When an m-ZrO2 (001) slab in vacuum (P21/c, 6 cation layers) (2×1, no adsorbates, 2 N_O + 1 V_O / 54 Å², dopants in cation layer 2 counted from the surface) is calculated with PBEsol on r²SCAN+rVV10 geometries (remark: not checked against measurements; includes a move of the O vacancy to the surface), the solution energy (taking up NH3 and giving off H2O) is 2.658 eV per N and the change on doping in the vacuum-level step (face near the dopants minus far face) is -1.14 eV.
We ran PBEsol on r²SCAN+rVV10 geometries on the 6-cation-layer free-standing (10-10) slab of hexagonal wurtzite ZnO (P63mc) (2×1 cell, bare, doped with 2 N for O and 1 O vacancy per 34 Å² cell, dopants in the middle layers) (remark: not checked against measurements; unsure, as the film's gap is nearly or fully closed in r2SCAN+rVV10) and found that its solution energy (taking up NH3 and giving off H2O) is 2.549 eV per N and its magnitude of the change on doping in the vacuum-level step is 0.85 eV.
When a P-3m1 hexagonal La2O3 (0001) film, free-standing, 6 cation layers (indexed on a 3.9 × 3.9 × 6.1 Å cell, 2×2 cell, bare, doped with 2 N for O and 1 O vacancy per 53 Å² cell, dopants in the middle layers) is calculated with one-shot HSE06 on r²SCAN+rVV10 orbitals and geometries (remark: not checked against measurements), the solution energy (taking up NH3 and giving off H2O) is 3.688 eV per N.
When a free-standing (001) film of 6 cation layers cut from monoclinic (P21/c) Hf0.5Zr0.5O2 (Hf and Zr in alternate planes, 2×1 cell, bare, doped with 2 N for O and 1 O vacancy per 53 Å² cell, dopants in the middle layers) is calculated with r²SCAN+rVV10 (remark: not checked against measurements; the doped film is only metastable), the solution energy (taking up NH3 and giving off H2O) is 3.287 eV per N.